Simulation summary

a Cu₃W electrode on a-SiO₂ was studied in r2SCAN with HSE06 band edges (remark: a learned potential made the glass; doubtful), where its hole barrier equals 5.33 eV.